| formula | symmetry | method | G-modulus [GPa] | Young's modulus E [GPa] | experiment |
|---|---|---|---|---|---|
| Sr3Ni3Ga4 | R3m | DFT-r2SCAN | 32 | 82 | - |
| Rb2MoS4 | Pnma | r²SCAN+rVV10 | 11 | 27 | - |
| PrMgRh | Pnma | r²SCAN+rVV10 | 27.9 | 75 | - |
| MgCu4Sn-type YMgNi₄ | - | DFT-r2SCAN | 63 | 163 | - |
| MnCoB | Fmmm | DFT-r2SCAN | 143 | 346 | - |
| MgB₄ | Pnma | r²SCAN+rVV10 | 119 | 289 | - |
| ZrTiC | R3m | DFT-r2SCAN | 76 | 191 | - |
| L21 Co₂CrAl | - | DFT-r2SCAN | 116 | 295 | - |
| Ag₂AsSe₃ | Imm2 | DFT-r2SCAN | 9 | 25 | - |
| η-carbide-type Ti₄Ni₂O | - | DFT-r2SCAN | 100 | 251 | Ti4Ni2O (phase not stated): Young's modulus 261.9 GPa (reaction phase in brazed joint, nanoindentation) |
| ordered Sb₂Se₀.₇₅S₂.₂₅ | P1̄ | r²SCAN+rVV10 | 16 | 41 | - |
| CdGaSbS | R3m | r²SCAN+rVV10 | 26 | 68 | - |
| CuIn₃P₂Te₂ | P4̄m2 | r²SCAN+rVV10 | 27 | 70 | - |
| SrFe2(P2O7)2 | P-1 | r²SCAN+U | 45 | 114 | - |
| half-Heusler ZrIrAs | F-43m | DFT-r2SCAN | 68 | 179 | - |
| ScVO3 | R-3 | r²SCAN+U | 82 | 216 | - |